At the DFT-LDA level, the Cd3SSeTe (010) surface (space group Cc) (11.3 Å thick film) shows an ionization potential (IP) of 5.70 eV. At the DFT (PBEsol) level, the (110) surface plane of thorium rhodium antimonide ThRhSb (space group F-43m) (9.4 Å thick film) shows an ionization potential (IP) of 3.63 eV. At the r2SCAN meta-GGA level, a sheet of Ni2SeS3 shows an ionization potential (IP) of 5.70 eV. At the DFT-LDA level, the Cd4HgS3Se2 (100) surface (space group Imm2) (8.4 Å thick film) shows an ionization potential (IP) of 5.84 eV. According to HSEsol, the (001) surface of RbO4I (space group I41/a) (12.9 Å film) has an ionization potential (IP) of 9.01 eV. According to HSE06 hybrid DFT, the (001) surface plane of calcium copper phosphide CaCu4P2 (space group P4_2/mnm) (3.7 Å thick film) (remark: doubtful: this k-mesh is coarse for a metal) has an ionization potential (IP) of 4.38 eV. At the TM level, the AgBSe2 (110) surface (space group I-42d) (10.0 Å thick film) shows an ionization potential (IP) of 5.42 eV. At the r2SCAN meta-GGA level, the (110) surface of La5As4Bi (space group I4/mmm) (6.2 Å film) shows an ionization potential (IP) of 3.81 eV. At the DFT-LDA level, the (010) surface plane of barium tin telluride BaSn2Te3 (space group P-1) (20.9 Å thick film) shows an ionization potential (IP) of 5.37 eV. According to HSE06 hybrid DFT, the (001) surface plane of vanadium niobium oxide VNbO4 (space group C2/m) (18.7 Å thick film) has an ionization potential (IP) of 5.53 eV. At the r2SCAN meta-GGA level, the (11-20) surface of Cd3Zn2Se2Te3 (space group R3m) (6.5 Å film) shows an ionization potential (IP) of 5.63 eV. According to HSE06 hybrid DFT, the (11-20) surface plane of yttrium lutetium scandium oxide Y2LuScO6 (space group P-6m2) (3.6 Å thick film) has an ionization potential (IP) of 6.28 eV. According to EV93, the (100) surface of Ga3Al2P5 (space group Imm2) (7.7 Å film) has an ionization potential (IP) of 5.35 eV. According to r2SCAN meta-GGA, the Al5PSb4 (100) surface (space group I-4) (14.2 Å thick film) has an ionization potential (IP) of 4.83 eV. According to r2SCAN+SOC, the (010) surface of ScBiS2 (space group C2/c) (5.5 Å film) has an ionization potential (IP) of 4.80 eV. According to r2SCAN meta-GGA, the (001) surface plane of lithium barium niobium nitride Li3Ba2NbN4 (space group C2/c) (19.1 Å thick film) has an ionization potential (IP) of 3.07 eV. According to DFT (PBEsol), the (010) surface plane of gallium aluminum nitride GaAl2N3 (space group Cc) (14.1 Å thick film) has an ionization potential (IP) of 5.83 eV. According to HISS, the AlAsGaSb (100) surface (space group Pmm2) (10.5 Å thick film) has an ionization potential (IP) of 5.32 eV. According to HSE06 hybrid DFT, the (11-20) surface of Mg4CdTe5 (space group R3m) (6.8 Å film) has an ionization potential (IP) of 6.09 eV. According to r2SCAN+D3(BJ), a 2D sheet of hafnium tin selenide HfSnSe4 (space group P2_1/m) (layer number N = 1) has an ionization potential (IP) of 6.14 eV. According to HISS, the (10-10) surface plane of cesium vanadium molybdenum oxide CsVMo2O8 (space group P-3m1) (14.7 Å thick film) has an ionization potential (IP) of 6.32 eV. At the AM05 level, the (11-20) surface of MgCuAs (space group P3m1) (6.2 Å film) shows an ionization potential (IP) of 4.21 eV. At the PBEsol+D3 level, the (11-20) surface plane of strontium calcium nitride SrCa2N2 (space group P-3m1) (7.9 Å thick film) shows an ionization potential (IP) of 1.84 eV. At the DFT-LDA level, a sheet of GeBiSbTe4 (space group C2/m) (2 layers) shows an ionization potential (IP) of 5.00 eV.